- PMCA copper zinc tin sulphide, (001) in-plane biaxial strain of -2.4%: PET-OMAD-S (machine-learned potential) softest optical mode frequency at q = 0 (negative if unstable) 64.72 cm^-1
- Bi$_2$Mg$_2$NaK (P4mm): HSE06 softest optical mode frequency at q = 0 (negative if unstable) 57.22 cm^-1
- Sn$_2$Pb$_3$MgSe$_6$ (P3m1): PET-OMAD-S (machine-learned potential) softest optical mode frequency at q = 0 (negative if unstable) 28.80 cm^-1
- Al$_3$B$_2$As$_5$ (R3m), +2.4% equibiaxial strain in (10-10), other strain components zero: HSE06 softest optical mode frequency at q = 0 (negative if unstable) 58.62 cm^-1
- TaLaCa$_2$O$_6$ (R-3), (0001) in-plane biaxial strain of +0.8%: r²SCAN softest optical mode frequency at q = 0 (negative if unstable) 117.9 cm^-1, average high-frequency dielectric constant 4.058, directionally averaged long-wavelength refractive index 2.014, refractive index difference n$_e$ − n$_o$ -0.014
- Sn2C (Fm-3m): PBEsol+SOC softest optical mode frequency at q = 0 (negative if unstable) -79.29 cm^-1
- TiAuZnAl (Pmmm), on the lattice of TiAuZnGa: r²SCAN softest optical mode frequency at q = 0 (negative if unstable) 94.63 cm^-1
- SnMn$_3$Nb$_2$ (R-3m), keeping the Nb$_2$Mn$_3$Ge lattice: PBEsol softest optical mode frequency at q = 0 (negative if unstable) 81.59 cm^-1